Computed values

CuAgLaY [F4̄3m, cubic] by r2SCAN → mean density of states in a window of roughly ±0.2 eV centred on EF 0.679 states/eV per atom, unscreened plasma energy averaged over polarisation directions 4.813 eV, direction-averaged ρλ 12.33 10⁻¹⁶ Ω m²
MnMgSi [P4/nmm, tetragonal] by HSEsol (remark: not the ground state) → mean density of states in a window of roughly ±0.2 eV centred on EF 0.302 states/eV per atom, spin polarization around the Fermi energy 5.50 %, largest atomic spin magnetic moment 3.476 μB
InLu₂ [P6₃/mmc, hexagonal] by SG4 → mean density of states in a window of roughly ±0.2 eV centred on EF 1.113 states/eV per atom
InCu₄Ca [F4̄3m, cubic] by PBEsol → mean density of states in a window of roughly ±0.2 eV centred on EF 0.478 states/eV per atom
CuIn4Sb4S [R3m] by AM05 → mean density of states in a window of roughly ±0.2 eV centred on EF 0.505 states/eV per atom
NbRuCu [P63/mmc], on the lattice of NbRuIr by HISS+SOC → mean density of states in a window of roughly ±0.2 eV centred on EF 0.453 states/eV per atom
VW2Mo5 [I4/mmm] by mBEEF → mean density of states in a window of roughly ±0.2 eV centred on EF 0.493 states/eV per atom
TiPd2Zn [I4/mmm] by WC → mean density of states in a window of roughly ±0.2 eV centred on EF 0.736 states/eV per atom, mean carrier speed at the Fermi energy 1.666 10⁵ m/s
Zr₂Ta₄C₃ [P31m, trigonal], fixed Ta₄Nb₂C₃ cell by TM → mean density of states in a window of roughly ±0.2 eV centred on EF 0.692 states/eV per atom
In₃Al₂P₂Bi₃ [R3m, rhombohedral], fixed In₃Al₂P₂Sb₃ cell by r2SCAN+SOC → mean density of states in a window of roughly ±0.2 eV centred on EF 0.067 states/eV per atom
BAl₃PSb₃ [R3m, rhombohedral] by PBEsol → mean density of states in a window of roughly ±0.2 eV centred on EF 0.092 states/eV per atom
In₂Sn₂STe₄ [P3̄m1, trigonal] by r2SCAN-L → mean density of states in a window of roughly ±0.2 eV centred on EF 0.084 states/eV per atom
Ba2Au3Ga [Pmm2] by PBEsol → mean density of states in a window of roughly ±0.2 eV centred on EF 0.558 states/eV per atom, shear modulus (VRH average) 18.01 GPa, E_Hill 48.40 GPa, ν_VRH 0.343, polycrystalline longitudinal sound velocity 2.807 km s⁻¹, shear sound speed (polycrystalline) 1.371 km s⁻¹
Pt₂Nb [Fd3̄m, cubic] by r2SCAN → mean density of states in a window of roughly ±0.2 eV centred on EF 1.153 states/eV per atom
ordered Ge₀.₂₅Sn₀.₆₂₅Si₀.₁₂₅ [Cmm2, orthorhombic], (001) in-plane biaxial strain of -1.5% by r2SCAN → mean density of states in a window of roughly ±0.2 eV centred on EF 0.065 states/eV per atom, E_strained − E_unstrained 3.815 meV atom⁻¹, mean in-plane stress σ∥ (positive = tensile) -1.348 GPa
SnNi₅Sb [P4/mmm, tetragonal], fixed Pt₅SnSb cell by r2SCAN+SOC → mean density of states in a window of roughly ±0.2 eV centred on EF 0.750 states/eV per atom